Calculated properties

HSE06 predicts that a neutral Ba vacancy in Ba2La2Co4O11 (space group Pmmm) (38-atom cell) has a density of states within about 0.4 eV of the Fermi energy of 0.080 states/eV per atom, a spin polarization near EF of 90.58 %, a net spin magnetic moment per cell of 18 μ_B and a largest local magnetic moment (spin contribution) of 2.522 μ_B. r2SCAN+rVV10 predicts that the neutral Re self-interstitial (Re_{i}) in orthorhombic Mo3ReS4Se4 (space group Imm2) (periodic cell with 24 atoms) (remark: doubtful: the cells may differ in a second way, such as a distortion that only some of them made, so their differences needn't come from the stated change) has a density of states within about 0.4 eV of the Fermi energy of 0.174 states/eV per atom. optB86b-vdW predicts that monoclinic Nb2In (space group P2_1/m) (remark: doubtful: the average over energy may be far from the value at the Fermi level itself, and can even change the other way) has a density of states within about 0.4 eV of the Fermi energy of 0.729 states/eV per atom. GGA-PBEsol predicts that Mo at the Si position (Mo_{Si}) in trigonal TaSi2 (tantalum disilicide) (space group P3_112) (site fraction 1/18) has a density of states within about 0.4 eV of the Fermi energy of 0.359 states/eV per atom. r²SCAN predicts that Cd at the Ir position (Cd_{Ir}) in pyrite iridium(IV) oxide (doped with 6.25% cadmium) has a density of states within about 0.4 eV of the Fermi energy of 0.598 states/eV per atom. HSEsol predicts that neutral antisite Si on the Pd sublattice (Si_{Pd}) (5-fold site) in tetragonal Sr2Pd3AlSi4 (space group P-4m2) (periodic cell with 30 atoms) has a density of states within about 0.4 eV of the Fermi energy of 0.279 states/eV per atom. HSE06 predicts that tetragonal YMn4Al8 (space group I4/mmm) has a density of states within about 0.4 eV of the Fermi energy of 0.316 states/eV per atom. OFR2 predicts that P substituting for N (site 1 of 2) in HfNb4MoN6 (space group R3) (1 in 24) has a density of states within about 0.4 eV of the Fermi energy of 0.225 states/eV per atom. r²SCAN predicts that rhombohedral TiTa3Nb2Ge3 (space group R3) has a density of states within about 0.4 eV of the Fermi energy of 0.487 states/eV per atom, a stiffness matrix element C11 of 167.6 GPa, a stiffness matrix element C12 of 137.5 GPa, a stiffness matrix element C13 of 139.3 GPa, a stiffness matrix element C33 of 256.1 GPa and a stiffness matrix element C44 of 65.94 GPa. GGA-PBEsol gives Hf at the Y position (Hf_{Y}) in rhombohedral Y2Fe3Al (space group R-3m) (site fraction 1/8) a density of states within about 0.4 eV of the Fermi energy of 0.961 states/eV per atom, a spin polarization near EF of -20.69 %, a net spin magnetic moment per cell of 14.51 μ_B and a largest local magnetic moment (spin contribution) of 1.587 μ_B. r²SCAN gives orthorhombic NbAgIn (space group Cmcm) a density of states within about 0.4 eV of the Fermi energy of 0.839 states/eV per atom. GGA-PBEsol predicts that Cd at the Al position (Cd_{Al}) in tetragonal MgAg6Al (space group P4/mmm) (site fraction 1/4) has a density of states within about 0.4 eV of the Fermi energy of 0.286 states/eV per atom. r2SCAN+SOC predicts that ZrTa5Mo6 (space group C2/m) has a density of states within about 0.4 eV of the Fermi energy of 0.900 states/eV per atom. GGA-PBEsol gives a neutral Rh monovacancy (V_{Rh}) (site 2 of 3) in orthorhombic Y6Rh5Pd (space group Cmmm) (periodic cell with 36 atoms) a density of states within about 0.4 eV of the Fermi energy of 0.512 states/eV per atom. HISS gives Zn at the Co position (Zn_{Co}) in L21 MnCo2Al (site fraction 1/16) a density of states within about 0.4 eV of the Fermi energy of 0.329 states/eV per atom, a spin polarization near EF of -27.33 %, a net spin magnetic moment per cell of 46.73 μ_B and a largest local magnetic moment (spin contribution) of 3.702 μ_B. SCAN+rVV10 predicts that orthorhombic Rh2Ir3Pt3 (space group C222) has a density of states within about 0.4 eV of the Fermi energy of 1.101 states/eV per atom and a ΔH_mix relative to RhPt3 (I4/mmm) and RhIr3 (I4/mmm) of 38.46 meV atom⁻¹. r²SCAN predicts that Si at the Ga position (Si_{Ga}) in tetragonal Ir3Ga2Al (space group P4/mmm) (site fraction 1/8) (remark: doubtful: the average over energy may be far from the value at the Fermi level itself, and can even change the other way) has a density of states within about 0.4 eV of the Fermi energy of 0.262 states/eV per atom. GGA-PBEsol predicts that a neutral Cr monovacancy (v_{Cr}) (next to 4 Cr and 4 V) in orthorhombic VCr3 (space group Cmcm) (periodic cell with 32 atoms) has a density of states within about 0.4 eV of the Fermi energy of 0.744 states/eV per atom. GGA-PBEsol predicts that Mo substituting for Zr in ZrB2 (space group P-3m1) (1 in 18) has a density of states within about 0.4 eV of the Fermi energy of 0.154 states/eV per atom. r²SCAN gives Sn at the In position (Sn_{In}) in hexagonal MgHf4InC2 (space group P-6m2) (site fraction 1/4) a density of states within about 0.4 eV of the Fermi energy of 0.414 states/eV per atom. GGA-PBEsol gives neutral antisite Ni on the Pt sublattice (Ni_{Pt}) in rhombohedral Ca3Pt2Ni7 (space group R-3m) (periodic cell with 36 atoms) a density of states within about 0.4 eV of the Fermi energy of 1.079 states/eV per atom, a spin polarization near EF of -21.92 % and a largest local magnetic moment (spin contribution) of 0.466 μ_B. r²SCAN predicts that a neutral Ti monovacancy (V_{Ti}) (site 1 of 2) in rhombohedral TiNbC (space group R3m) (periodic cell with 24 atoms) has a density of states within about 0.4 eV of the Fermi energy of 0.556 states/eV per atom. r²SCAN predicts that PuAl3 (space group R-3m) (remark: not the ground state) has a density of states within about 0.4 eV of the Fermi energy of 0.783 states/eV per atom, a spin polarization near EF of 49.74 % and a largest local magnetic moment (spin contribution) of 4.797 μ_B. HSE06 gives a neutral Al monovacancy (V_{Al}) (next to 11 Al and 1 Cu) in triclinic CuAl7 (space group P1) (periodic cell with 32 atoms) a density of states within about 0.4 eV of the Fermi energy of 0.294 states/eV per atom. vdW-DF2 gives trigonal CsMnVCl6 (space group P312) a density of states within about 0.4 eV of the Fermi energy of 0.478 states/eV per atom, a spin polarization near EF of 100 % and a largest local magnetic moment (spin contribution) of 4.424 μ_B. HSE06 gives a neutral W monovacancy (v_{W}) (site 1 of 2) in orthorhombic W2TiVO8 (space group Imm2) (periodic cell with 36 atoms) a density of states within about 0.4 eV of the Fermi energy of 0.094 states/eV per atom, a spin polarization near EF of 64.43 %, a net spin magnetic moment per cell of 6.999 μ_B and a largest local magnetic moment (spin contribution) of 1.770 μ_B. optB88-vdW gives tetragonal CoIrPd6Zn8 (space group I4/mmm) a density of states within about 0.4 eV of the Fermi energy of 0.384 states/eV per atom. GGA-PBEsol predicts that triclinic Pd8PtTe6 (space group P1) (well-separated dopants) has a density of states within about 0.4 eV of the Fermi energy of 0.531 states/eV per atom and a pair binding energy (negative = bound) of 0.084 eV. MVS predicts that HfNi7As2 (space group I4/mmm) has a density of states within about 0.4 eV of the Fermi energy of 0.469 states/eV per atom. HISS gives Y3Ni2AuIn3 (space group P31m) a density of states within about 0.4 eV of the Fermi energy of 0.424 states/eV per atom. r2SCAN+rVV10 gives trigonal TiVPt3Si5 (space group P3m1) a density of states within about 0.4 eV of the Fermi energy of 0.533 states/eV per atom. rev-vdW-DF2 gives Cr at the Mo position (Cr_{Mo}) in hexagonal TaWMo2Se8 (space group P-6m2) (site fraction 1/6) a density of states within about 0.4 eV of the Fermi energy of 0.238 states/eV per atom.